DFT results

amorphous mixed oxide of indium, gallium and zinc in the atomic proportions 2:2:1, Ga atom (bonded to 4 O; 2.65 Å from the defect) at interstitial H (charge -1; as a hydroxyl; nearest metals Zn at 2.2 Å, In at 2.5 Å, In at 2.6 Å, Ga at 2.7 Å and Zn at 2.7 Å) | LAK on r2SCAN geometries (remark: such values missed their lab check; a learned potential made the glass; metals trap two of the electrons, and in HSE06 such forms are almost never as stable as charge +1; includes a lasting rearrangement of the glass) | ⁷¹Ga quadrupolar coupling constant C_Q 14.3 MHz
non-crystalline In-Ga oxide of metal composition In:Ga = 1:2, Ga atom (bonded to 5 O at 1.89 to 1.99 Å), defect-free, quenched sample 2 | HSE06 on r2SCAN geometries (remark: such values missed their lab check; a learned potential made the glass) | ⁷¹Ga quadrupolar coupling constant C_Q -17.6 MHz
amorphous InGaZnO4 of low density (4.75 g/cm³), Ga atom (bonded to 4 O; 3.92 Å from the defect) at an O vacancy holding one H (charge +1; as H on metal; the missing O was bonded to 1 In, 1 Ga and 1 Zn; nearest metals Zn at 1.8 Å, Ga at 2.2 Å, In at 2.2 Å, Ga at 3.2 Å and Zn at 3.7 Å) | HSE06 on r2SCAN geometries (remark: such values missed their lab check; a learned potential made the glass) | ⁷¹Ga quadrupolar coupling constant C_Q 30.6 MHz
amorphous mixed oxide of indium, gallium and zinc in the atomic proportions 4:2:3, Ga atom (bonded to 4 O; 3.08 Å from the defect) at interstitial H (charge -1; as a hydroxyl; nearest metals Zn at 2.5 Å, In at 2.7 Å, In at 2.7 Å, In at 2.9 Å and Ga at 3.1 Å) | DFT (r2SCAN) (remark: such values missed their lab check; a learned potential made the glass; it may ionize in a larger cell; metals trap two of the electrons, and in HSE06 such forms are almost never as stable as charge +1) | ⁷¹Ga quadrupolar coupling constant C_Q -23.7 MHz | asymmetry parameter η of the electric field gradient tensor 0.19
amorphous mixed oxide of indium, gallium and zinc in the atomic proportions 3:2:1, Ga atom (bonded to 4 O at 1.78 to 1.91 Å), defect-free, quenched sample 2 | HSE06 on r2SCAN geometries (remark: such values missed their lab check; a learned potential made the glass) | ⁷¹Ga quadrupolar coupling constant C_Q -26.0 MHz
non-crystalline Ga-Zn oxide of metal composition Ga:Zn = 5:1, Ga atom (bonded to 4 O at 1.79 to 1.87 Å), defect-free, quenched sample 2 | LAK on r2SCAN geometries (remark: such values missed their lab check; a learned potential made the glass) | ⁷¹Ga quadrupolar coupling constant C_Q -17.9 MHz
amorphous mixed oxide of indium, gallium and zinc in the atomic proportions 1:1:2, Ga atom (bonded to 4 O; 3.55 Å from the defect) at an O vacancy holding one H (charge +1; as H on metal; the missing O was bonded to 1 In, 1 Ga and 2 Zn; nearest metals In at 2.0 Å, Zn at 2.3 Å, Zn at 2.4 Å, Ga at 2.7 Å and Zn at 3.5 Å) | LAK on r2SCAN geometries (remark: such values missed their lab check; a learned potential made the glass; includes a lasting rearrangement of the glass) | ⁷¹Ga quadrupolar coupling constant C_Q 12.0 MHz
non-crystalline In-Ga oxide of metal composition In:Ga = 1:1, Ga atom (bonded to 4 O; 3.78 Å from the defect) at an O vacancy holding one H (charge +1; as H on metal; the missing O was bonded to 3 In; nearest metals In at 2.0 Å, In at 2.2 Å, In at 2.5 Å, Ga at 3.4 Å and In at 3.4 Å) | LAK on r2SCAN geometries (remark: such values missed their lab check; a learned potential made the glass) | ⁷¹Ga quadrupolar coupling constant C_Q 33.6 MHz
amorphous In-Ga-Zn oxide (In:Ga:Zn = 1:1:4), Ga atom (bonded to 4 O; 3.88 Å from the defect) at interstitial H (charge -1; as a hydroxyl; nearest metals Zn at 2.4 Å, Zn at 2.4 Å, Ga at 3.1 Å, In at 3.4 Å and Ga at 3.4 Å) | LAK on r2SCAN geometries (remark: such values missed their lab check; a learned potential made the glass; metals trap two of the electrons, and in HSE06 such forms are almost never as stable as charge +1) | ⁷¹Ga quadrupolar coupling constant C_Q -14.7 MHz
amorphous Ga2O3, Ga atom (bonded to 5 O; 2.85 Å from the defect) at interstitial H (charge -1; as H on metal; nearest metals Ga at 1.6 Å, Ga at 2.8 Å, Ga at 2.9 Å, Ga at 3.0 Å and Ga at 3.2 Å) | DFT (r2SCAN) (remark: such values missed their lab check; a learned potential made the glass; usually not the lowest form at this charge) | ⁷¹Ga quadrupolar coupling constant C_Q -13.3 MHz | asymmetry parameter η of the electric field gradient tensor 0.75
non-crystalline In-Ga oxide of metal composition In:Ga = 1:5, Ga atom (bonded to 4 O at 1.79 to 1.91 Å), defect-free, quenched sample 1 | LAK on r2SCAN geometries (remark: such values missed their lab check; a learned potential made the glass) | ⁷¹Ga quadrupolar coupling constant C_Q 23.1 MHz
amorphous mixed oxide of indium, gallium and zinc in the atomic proportions 1:2:1, Ga atom (bonded to 5 O at 1.88 to 2.04 Å) (the lower in coupling of 2 such), defect-free, quenched sample 4 | DFT (r2SCAN) (remark: such values missed their lab check; a learned potential made the glass) | ⁷¹Ga quadrupolar coupling constant C_Q -10.8 MHz | asymmetry parameter η of the electric field gradient tensor 0.89
amorphous In-Ga-Zn oxide (In:Ga:Zn = 3:1:2), Ga atom (bonded to 5 O; 3.80 Å from the defect) at an O vacancy (charge 0; the missing O was bonded to 1 In, 1 Ga and 2 Zn; nearest metals In at 1.4 Å, Zn at 1.8 Å, Zn at 2.6 Å, Ga at 3.0 Å and Ga at 3.6 Å) | HSE06 on r2SCAN geometries (remark: such values missed their lab check; a learned potential made the glass) | ⁷¹Ga quadrupolar coupling constant C_Q 13.7 MHz
non-crystalline Ga-Zn oxide of metal composition Ga:Zn = 2:1, Ga atom (bonded to 4 O at 1.84 to 1.87 Å), defect-free, quenched sample 1 | LAK on r2SCAN geometries (remark: such values missed their lab check; a learned potential made the glass) | ⁷¹Ga quadrupolar coupling constant C_Q 19.5 MHz